DFT results

amorphous InGaZnO4 of low density (5.53 g/cm³), H atom (neighbours In at 1.72 Å (which has 4 O); nearest O at 2.66 and 2.71 Å) at interstitial H (charge -1; as H on metal; nearest metals In at 1.7 Å, Ga at 2.9 Å, In at 2.9 Å, Ga at 3.4 Å and Ga at 3.5 Å)
functional: HSE06 on r2SCAN geometries
remark: such values missed their lab check, which had only other elements; a learned potential made the glass; usually not the lowest form at this charge; includes a lasting rearrangement of the glass
quadrupole coupling C_Q of ²H: 0.063 MHz
field-gradient asymmetry η: 0.01

amorphous In-Ga oxide (In:Ga = 1:2), H atom (neighbours Ga at 1.81 Å (which has 4 O), In at 1.87 Å (5 O); nearest O at 2.43 and 2.44 Å) at interstitial H (charge -1; as H on metal; nearest metals Ga at 1.8 Å, In at 1.9 Å, In at 2.7 Å, Ga at 2.9 Å and Ga at 3.4 Å)
functional: r2SCAN meta-GGA
remark: such values missed their lab check, which had only other elements; a learned potential made the glass; usually not the lowest form at this charge
quadrupole coupling C_Q of ²H: 0.072 MHz
field-gradient asymmetry η: 0.06